r²SCAN gives As4 Co2 Hf3 Pd2 (space group Pm) a volume magnetization μ0M of 0.095 T and a Fermi-level spin polarization of -65 %. r²SCAN predicts that Ca1 Mg1 N3 Pu1 (space group P2_1/m) has a Fermi-level DOS including spin-orbit effects of 0.17 per eV per atom. r²SCAN predicts that Ga1 In1 Zn2 (space group Cmcm) has a volume per atom of 18.5 Å³ per atom. r²SCAN predicts that perovskite PrRuO3 has a NN Ru–O separation of 2.02 angstrom and a NN Pr–O separation of 2.38 angstrom. HSE predicts that C36H34N4O4 (space group P-1) has a theoretical energy band gap of 2.05 eV. r²SCAN gives CrRh4Ge2 (space group R-3m) a main component Vzz of the EFG tensor at Cr of 0.39 ×10²¹ V/m², an asymmetry parameter of the electric field gradient at Cr of 0.39, a Cr quadrupolar coupling magnitude of 1.42 MHz, a highest nuclear quadrupole resonance frequency of chromium of 0.729 MHz, a main component Vzz of the EFG tensor at Ge of 0.63 ×10²¹ V/m² and an asymmetry parameter of the electric field gradient at Ge of 0.08. r2SCAN+SOC predicts that Ba1 Ca2 In6 O12 (space group P-6) has an energy separation of the spin-split valence bands of 0.00 meV and a spin-splitting energy ΔE (CB) of 0.00 meV. r2SCAN+rVV10 gives Pt1 Sb1 Te1 (space group Pmn2_1) a main component Vzz of the EFG tensor at Sb of 24.4 ×10²¹ V/m², an asymmetry parameter of the electric field gradient at Sb of 0.04, a Sb quadrupolar coupling magnitude of 320 MHz, a highest nuclear quadrupole resonance frequency of antimony of 96.1 MHz, a main component Vzz of the EFG tensor at Te of -14.4 ×10²¹ V/m² and an asymmetry parameter of the electric field gradient at Te of 0.84.